Calculated properties

MgAgP (space group F-43m), (110) surface, 6.4 Å thin film
functional: HSE12s
E_vac − E_CBM: 3.98 eV

CuAlF6 (space group R-3), (11-20) surface, 4.8 Å thin film
functional: SOGGA
E_vac − E_CBM: 9.01 eV

SrCaI4 (space group P2/m), free-standing 2D crystal, 1 layer thick
functional: HSE06+D3
E_vac − E_CBM: 2.39 eV

Pb4SnS4Se (space group Imm2), (010) surface, 8.9 Å thin film
functional: PBEsol
E_vac − E_CBM: 3.66 eV

KAuCl2 (space group C2/m), (100) surface, 12.2 Å thin film
functional: PBEsol
E_vac − E_CBM: 2.71 eV

Ca2ZnNAs (space group P21/m), (010) surface, 7.6 Å thin film
functional: PBEsol
E_vac − E_CBM: 2.73 eV

Ge2Bi2Se5 (space group Cm), (010) surface, 11.5 Å thin film
functional: TM
E_vac − E_CBM: 3.73 eV

YbF3, slab model of the (010) surface, around 10 angstroms thick, outermost fluorine swapped out for hydrogen
functional: PBEsol
remark: 4f levels left out
E_vac − E_CBM: 3.84 eV

In2Se5 (space group I4/m), (100) surface, 10.9 Å film
functional: MS0
E_vac − E_CBM: 4.48 eV

HgGa4P4Se (space group R3m), (11-20) surface, 3.9 Å thin film
functional: HSE06
E_vac − E_CBM: 3.70 eV

CsMo3S3 (space group P63/m), (0001) surface, 8.8 Å film
functional: r2SCAN+rVV10
E_vac − E_CBM: 4.03 eV

Cs2PtF6 (space group Fm-3m), (110) surface, 12.7 Å thin film
functional: PBE0@PBE
E_vac − E_CBM: 3.11 eV